C3Co6InMg2Ru3 [C2/m]; GGA-PBEsol; formation energy -0.04 eV atom⁻¹
BaCoAuP (barium cobalt gold phosphide) [P4/nmm]; HSE06 hybrid DFT (remark: doubtful: it includes the strain energy of another functional's geometry); formation energy -0.63 eV atom⁻¹
TaNb3W4 [Pmmm]; GGA-PBEsol; formation energy -0.06 eV atom⁻¹
AlGeTe3 [P-31m], sheet, 1 layer; vdW-DF-cx (remark: doubtful: it includes the strain energy of another functional's geometry); formation energy -0.15 eV atom⁻¹
SrCa2Zn2 intermetallic [Cmmm]; GGA-PBEsol; formation energy -0.17 eV atom⁻¹
Y4Ni2SiGe3 [Cm]; GGA-PBEsol; formation energy -0.89 eV atom⁻¹
PtPdTe4 [C2/m]; GGA-PBEsol; formation energy -0.39 eV atom⁻¹
Mg2LaZn2 [I4/mmm]; DFT-LDA (remark: doubtful: it includes the strain energy of another functional's geometry); formation energy -0.20 eV atom⁻¹
HfTaSe2Te2 [C2/m]; r²SCAN+D3(BJ); formation energy -0.91 eV atom⁻¹
GeO6SrTe [P312]; MACE-MPA-0 (machine-learned potential); formation energy -1.99 eV atom⁻¹
AgSb2Te4 [R-3m], 2D sheet, 1L; rVV10; formation energy -0.01 eV atom⁻¹
NiCuS4 (nickel copper sulfide) [C2/c]; PET-OMat-S (machine-learned potential) (remark: doubtful: it includes the strain energy of another functional's geometry); formation energy -0.12 eV atom⁻¹
ClHOTh [R-3m]; r2SCAN meta-GGA (remark: doubtful: it includes the strain energy of another functional's geometry); formation energy -2.58 eV atom⁻¹
PbCdSn2S4 [Imma]; DFT-LDA (remark: doubtful: it includes the strain energy of another functional's geometry); formation energy -0.62 eV atom⁻¹
PSb3Sr4Zn2 [Cm]; r2SCAN meta-GGA; formation energy -1.02 eV atom⁻¹
Ca3Cu4Si2 (calcium copper silicide) [C2/m]; HSE06 hybrid DFT (remark: doubtful: it includes the strain energy of another functional's geometry); formation energy -0.25 eV atom⁻¹
Nb2Ni2GeSi [Pmc21]; MACE-MPA-0 (machine-learned potential); formation energy -0.62 eV atom⁻¹
Pd3S2 (palladium sulfide) [R32]; r²SCAN+rVV10 (remark: doubtful: it includes the strain energy of another functional's geometry); formation energy -0.32 eV atom⁻¹
ordered Zr5Mo0.5W0.5 [P-1]; PET-OMat-S (machine-learned potential); formation energy 0.05 eV atom⁻¹
Sr2In3Bi2 [C2/m]; GGA-PBEsol; formation energy -0.44 eV atom⁻¹
ZrCoZn [P-62m]; MACE-MPA-0 (machine-learned potential); formation energy -0.33 eV atom⁻¹
WPt3 [P63/mmc]; HSE06 hybrid DFT (remark: doubtful: it includes the strain energy of another functional's geometry); formation energy -0.27 eV atom⁻¹
BaMgAu2Cd intermetallic [C2]; SevenNet-l3i5 (machine-learned potential); formation energy -0.60 eV atom⁻¹
Sc3RuPd2 intermetallic [P4/mmm]; r²SCAN-L (remark: doubtful: it includes the strain energy of another functional's geometry); formation energy -0.81 eV atom⁻¹
V3Al intermetallic [Cmmm]; HSE06 hybrid DFT (remark: doubtful: it includes the strain energy of another functional's geometry); formation energy -0.14 eV atom⁻¹
Rb3LaCl6 (rubidium lanthanum chloride) [C2/m]; AM05 (remark: doubtful: it includes the strain energy of another functional's geometry); formation energy -2.28 eV atom⁻¹
IrRh3 [Pm-3m]; GGA-PBEsol; formation energy -0.01 eV atom⁻¹
Y2Co3Rh intermetallic [R-3m]; DFT-LDA (remark: not the ground state; doubtful); formation energy -0.39 eV atom⁻¹
CaLa2O2 (calcium lanthanum oxide) [I4/mmm]; MACE-MPA-0 (machine-learned potential) (remark: doubtful: it relaxed to a cell whose proportions differ from the given one's by over 8%); formation energy -2.35 eV atom⁻¹
AgCuLiPS4 [Aem2]; PET-OMat-S+D3(BJ) (machine-learned potential); formation energy -0.54 eV atom⁻¹
ordered WSe0.5Te1.5 [Pm], 2D sheet, 1L; rVV10; formation energy -0.01 eV atom⁻¹
Al2Ga2InP3Sb2 [C2]; PBEsol+D3(BJ) (remark: doubtful: it includes the strain energy of another functional's geometry); formation energy -0.17 eV atom⁻¹